Calculated properties

formula & symmetry & system & method & remark & result \\
\hline
MgBeSi2P4 & C2 & - & an optimally tuned hybrid & - & calculated band-gap energy 2.18 eV \\
Zr7TaPd16Ga8 & Fm-3m & - & r²SCAN & - & magnetic moment 0.00 μB per atom \\
cesium zinc telluride (Cs2ZnTe2) & Ibam & - & HSE06 & - & calculated direct band gap 2.98 eV; calculated band gap in the presence of spin-orbit coupling 2.70 eV \\
Mg2InSbN4 & Pc & - & HSE06 & - & calculated direct band gap 2.34 eV \\
A15 Nb3Sn & Pm-3n & (110) surface, slab: large & the study of adsorption in BEEF-vdW (on RPBE's structures) & - & BEEF-vdW ensemble spread in ΔE_ads(OH) 0.20 eV \\
Na2HfS3 & C2/m & - & HSE06 & - & calculated direct band gap 3.13 eV; calculated band gap in the presence of spin-orbit coupling 2.91 eV \\
LiSmW2O8 & P-1 & (100) surface & r²SCAN & 4f levels left out & valence band maximum below the vacuum level 7.32 eV \\
Na3Mg4InSi8O22F2 & P1 & - & r²SCAN & - & V/N 11.4 Å^3/atom \\